We ran r²SCAN+rVV10 on C$_2$H$_6$ClN$_5$O$_4$ (space group P$\bar{1}$, #2) and found that its hole eff. mass (10° from a) is 8.0 m_e and its hole effective mass at 16° from the c* axis is 27 m_e.

We ran r²SCAN+rVV10 on BClF$_4$Hg (space group C2/m, #12) and found that its hole effective mass along b is 0.80 m_e and its a-axis hole mass m$_h$,a is 8.2 m_e.

We ran r²SCAN+rVV10 on Cs$_2$S$_2$SeSi (space group C2/m, #12) and found that its hole effective mass along b is 1.2 m_e, its hole mass m$_h$ at 13 degrees from [101] is 3.1 m_e and its hole mass m$_h$ at 10 degrees from [10$\bar{1}$] is 4.4 m_e.

When AtCa$_2$N$_2$ (space group C2/c, #15) is calculated with r2SCAN, the hole effective mass along b is 1.3 m_e, the effective hole mass along a direction tilted 3° from the c axis is 1.8 m_e and the hole effective mass at 3 degrees from the direction perpendicular to the bc plane is 24 m_e.

We ran r2SCAN on AgCuIn$_2$S$_4$ (space group I$\bar{4}$2m, #121) and found that its basal-plane hole effective mass is 0.81 m_e and its effective hole mass along the crystallographic c axis is 1.1 m_e.

When Ba$_2$MgP$_2$ (space group Ibam, #72) is calculated with r²SCAN+rVV10, the effective hole mass along the crystallographic c axis is 0.33 m_e, the hole effective mass along b is 0.41 m_e and the a-axis hole mass m$_h$,a is 1.1 m_e.

When BiO$_3$Pd (space group P2$_1$/m, #11) is calculated with r2SCAN, the hole mass m$_h$ at 12 degrees from [10$\bar{1}$] is 0.96 m_e, the hole mass m$_h$ at 7 degrees from [101] is 2.1 m_e and the hole effective mass along b is 3.8 m_e.

We ran r2SCAN on Cu$_2$FeGeS$_4$ (space group Pmn2$_1$, #31) and found that its a-axis hole mass m$_h$,a is 2.9 m_e, its hole effective mass along b is 4.3 m_e and its effective hole mass along the crystallographic c axis is 6.5 m_e.